DFT results

[LDA] zinc blende AlN with Mg on 6.25% of the cation sites and compensating vacancies on 2.08% of the N sites, stress-free, one quasi-random Al45Mg3N47 cell (remark: not checked against measurements): lattice parameter a = 4.369 angstrom
[r2SCAN+rVV10] anion-substituted WZ GaN ([P] = 4.17% of anions), stress-free conditions, Ga₄₈P₂N₄₆ computational cell, 48 formula units reversing polarization by the lowest-barrier unconstrained path located: volume per cation site (TS) = 23.62 Å3, c/a ratio at the saddle point = 1.627, calculated E_g (at the transition state) = 1.73 eV